{"compound": "YRhZnSi", "space_group": "Cmcm", "system": "compare: mixture", "method": "BEEF-vdW", "formation energy calculated with the BEEF-vdW functional [eV/atom]": -0.817, "formation energy uncertainty from the BEEF-vdW ensemble [eV/atom]": 0.075, "spread in the energy relative to the mixture of competing phases [meV atom⁻¹]": 7, "ensemble fraction with E < E(competing-phase mixture) [%]": 0.00}
{"compound": "Cr5B", "space_group": "Cmcm", "system": "compare: mixture", "method": "BEEF-vdW", "formation energy calculated with the BEEF-vdW functional [eV/atom]": -0.146, "formation energy uncertainty from the BEEF-vdW ensemble [eV/atom]": 0.046, "spread in the energy relative to the mixture of competing phases [meV atom⁻¹]": 10, "ensemble fraction with E < E(competing-phase mixture) [%]": 0.00}
{"compound": "Ga2ZnSiS6", "space_group": "Fdd2", "system": "compare: mixture", "method": "BEEF-vdW", "formation energy calculated with the BEEF-vdW functional [eV/atom]": -0.712, "formation energy uncertainty from the BEEF-vdW ensemble [eV/atom]": 0.061, "spread in the energy relative to the mixture of competing phases [meV atom⁻¹]": 9, "ensemble fraction with E < E(competing-phase mixture) [%]": 0.00}
{"compound": "ZrGe3", "space_group": "Cmcm", "system": "compare: mixture", "method": "BEEF-vdW", "formation energy calculated with the BEEF-vdW functional [eV/atom]": -0.323, "formation energy uncertainty from the BEEF-vdW ensemble [eV/atom]": 0.161, "spread in the energy relative to the mixture of competing phases [meV atom⁻¹]": 41, "ensemble fraction with E < E(competing-phase mixture) [%]": 1}
{"compound": "Cr3La", "space_group": "C2/m", "system": "compare: elements", "method": "BEEF-vdW", "formation energy calculated with the BEEF-vdW functional [eV/atom]": 0.382, "formation energy uncertainty from the BEEF-vdW ensemble [eV/atom]": 0.235}
{"compound": "ZnAl2SiN4", "space_group": "Pmn21", "system": "compare: mixture", "method": "BEEF-vdW", "formation energy calculated with the BEEF-vdW functional [eV/atom]": -1.062, "formation energy uncertainty from the BEEF-vdW ensemble [eV/atom]": 0.241, "spread in the energy relative to the mixture of competing phases [meV atom⁻¹]": 2, "ensemble fraction with E < E(competing-phase mixture) [%]": 100}
{"compound": "TiPbO4", "space_group": "P2/c", "system": "compare: mixture", "method": "BEEF-vdW", "formation energy calculated with the BEEF-vdW functional [eV/atom]": -1.901, "formation energy uncertainty from the BEEF-vdW ensemble [eV/atom]": 0.235, "spread in the energy relative to the mixture of competing phases [meV atom⁻¹]": 3, "ensemble fraction with E < E(competing-phase mixture) [%]": 0.00}